According to HSE06, Al3InN2PAs [Pmm2] has a density of states within about 0.4 eV of the Fermi level of 0.073 states/eV per atom, a highest zone-centre vibration of the computed cell of 594.2 cm⁻¹ and an energy of mixing from In4N2PAs and Al4N2PAs in the Pmm2 structure of -2.204 meV/atom.
According to r²SCAN+D3(BJ), SnMo3S7Te [P3m1, #156] (uniaxial strain ∥ [1-100]: +1%) has a density of states within about 0.4 eV of the Fermi level of 0.086 states/eV per atom, an energy relative to the unstrained cell of 1.085 meV/atom and a uniaxial stress, positive in tension of 1.751 GPa.
According to WC, half-Heusler CuMgSb has a density of states within about 0.4 eV of the Fermi level of 0.131 states/eV per atom.
At the GGA-PBEsol level, the Zr-Pd-Ag compound ZrPdAg [I4mm, #107] shows a density of states within about 0.4 eV of the Fermi level of 0.485 states/eV per atom.